DFT results

According to hybrid DFT (HSE06), InSe in No. 14 has a calculated smallest direct gap of 1.21 eV. Experiment gives InSe (hexagonal layered) a smallest direct gap of 1.4 eV.
At the r2SCAN+D4 level, (C4H7N)2(Br2) in No. 12 shows a total magnetic moment per atom of 0.00 μB/atom.
At the hybrid DFT (HSE06) level, HgBe4Te5 in I-4 shows a formation energy per atom of -0.43 eV per atom.
According to r2SCAN+rVV10, Ni(CN)2 in No. 63 has an atomic volume of 14.4 A^3/atom.
According to r2SCAN+U, Na2FeO3 in No. 9 has a largest site-resolved magnetic moment of 3.10 Bohr magnetons, a magnetic polarization J of 0.00 T and an energy change from FM to the most stable non-FM ordering of -60 meV per magnetic atom.
At the DFT (r2SCAN) level, Sr2AuNbO6 in P21/c shows a total magnetic moment per atom of 0.00 μB/atom.
At the r2SCAN+U level, Na3Co2O5 in P21/m (remark: the magnetic order is undecided) shows a total magnetic moment per atom of 0.10 μB/atom.
At the r2SCAN+rVV10 level, NaLaVO4 in No. 129 shows a formation energy per atom of -3.00 eV per atom.